Calculated properties

monoclinic PdCoSi$_2$ (space group P2$_1$/m, #11), (010) slab, 8.2 Å thin film by GGA-PBE → electronic DOS in a window of about ±0.2 eV centered on the Fermi energy 0.522 states/eV per atom
hexagonal ReNbSi (space group P-62m, #189), (10-10) slab, 17.8 Å thin film by r2SCAN meta-GGA → electronic DOS in a window of about ±0.2 eV centered on the Fermi energy 0.506 states/eV per atom
tetragonal Fe$_2$PBr (space group P4mm, #99), nanosheet, 1L by DFT-LDA → electronic DOS in a window of about ±0.2 eV centered on the Fermi energy 0.709 states/eV per atom, spin polarization near the Fermi level -2.02 %, highest spin moment of any atom 2.323 Bohr magnetons
Nb$_2$C, slab cut parallel to the (10-10) plane, around 11 angstroms thick, outermost niobium swapped out for titanium by DFT-LDA → electronic DOS in a window of about ±0.2 eV centered on the Fermi energy 0.828 states/eV per atom, spin polarization near the Fermi level 26.50 %, highest spin moment of any atom 0.281 Bohr magnetons
tetragonal SnCuAg (space group I4/mmm, #139), (001) slab, 6.4 Å thin film by GGA-PBEsol (remark: doubtful: the k-mesh, or the interpolation on it, may be too coarse) → electronic DOS in a window of about ±0.2 eV centered on the Fermi energy 0.230 states/eV per atom
orthorhombic ordered Hf$_{0.5}$Ti$_{0.5}$Si$_2$ (space group Amm2, #38), (010) slab, 5.4 Å thin film by r2SCAN meta-GGA → electronic DOS in a window of about ±0.2 eV centered on the Fermi energy 0.791 states/eV per atom
TiMo5 (space group P2/m), (100) surface, 10.9 Å film by GGA-PBE → electronic DOS in a window of about ±0.2 eV centered on the Fermi energy 0.885 states/eV per atom
AlB2-type ZrB$_2$ by DFT-LDA → electronic DOS in a window of about ±0.2 eV centered on the Fermi energy 0.101 states/eV per atom
Heusler InCu$_2$Lu (space group Fm-3m, #225), (110) slab, 9.1 Å thin film by PBE+D3(BJ) → electronic DOS in a window of about ±0.2 eV centered on the Fermi energy 0.500 states/eV per atom
hcp Pd, (10-10) slab, 14.4 Å thin film by revPBE → electronic DOS in a window of about ±0.2 eV centered on the Fermi energy 2.176 states/eV per atom
PbGe (space group F-43m) by GGA-PBEsol → electronic DOS in a window of about ±0.2 eV centered on the Fermi energy 0.192 states/eV per atom, average electron speed at the Fermi level 7.929 10⁵ m/s
tetragonal NiPtGeSi (space group P4mm, #99), (110) slab, 7.1 Å thin film by GGA-PBE → electronic DOS in a window of about ±0.2 eV centered on the Fermi energy 0.355 states/eV per atom